Computed values

According to r2SCAN+U, the strontium magnesium manganese oxide SrMg30MnO32 (#123) has a valence-band hole effective mass within the ab plane of 26 m_0.
At the r2SCAN+U level, K2AgPu3O12 (R-3m) shows a mean Bader effective charge QB of K of 0.91 e, a mean Bader effective charge QB of Ag of 0.77 e, a mean Bader effective charge QB of Pu of 2.80 e and a mean Bader effective charge QB of O of -0.91 e.
According to r²SCAN, Mg3In (I4/mmm) has an abs. cross section per particle volume (small sphere in water, 400–700 nm) of 5.9 μm²/μm³ and an abs. cross section per particle volume (small sphere in water, 700–1350 nm) of 1.6 μm²/μm³.
According to r²SCAN, Li4MnSi2S7 (#9) has a splitting between the top valence band and the next same-spin band of 0.00 eV.
At the r²SCAN level, the silver indium phosphide Ag4InP10 (#160) shows an average imaginary part of the interband relative permittivity (800–2500 nm) of 3.1.
According to r²SCAN, the Mg-Pd-Al compound MgPd3Al6 (#11) has a nearest-neighbour Pd–Al distance of 2.49 Å and a nearest-neighbour Mg–Al distance of 2.71 Å.
According to r²SCAN, the Mg-Ag-In compound Mg4AgIn2 (#65) has a nearest-neighbour Mg–Ag distance of 2.90 Å and a nearest-neighbour Mg–In distance of 2.95 Å.
At the r²SCAN level, the Pd-Pt-Cu compound Pd3Pt7Cu2 (#10) shows an average Bader volume of Pd of 14.4 Å3, an average Bader volume of Pt of 16.2 Å3 and an average Bader volume of Cu of 11.1 Å3.
At the r2SCAN+rVV10 level, BNH3F3 (Pbca) shows a nearest-neighbour N–H distance of 1.02 Å and a nearest-neighbour B–F distance of 1.39 Å.
At the r²SCAN level, the Sc-Mg-Zn compound Sc5MgZn3 (#193) shows an average imaginary part of the interband relative permittivity (800–2500 nm) of 38.
According to r²SCAN, CaY2In3 (P4/mmm) has a number of 4d electrons per yttrium atom in filled states of 2.1, a DOS-weighted average of E − EF over occupied Y 4d states of -2.02 eV, a number of 5s electrons per indium atom in filled states of 1.3, a DOS-weighted average of E − EF over occupied In 5s states of -5.71 eV, a number of 5p electrons per indium atom in filled states of 2.4 and a DOS-weighted average of E − EF over occupied In 5p states of -2.02 eV.
At the r2SCAN+rVV10 level, the cesium americium oxide Cs8AmO6 (#148) shows a net spin moment of 0.00 μ_B/atom.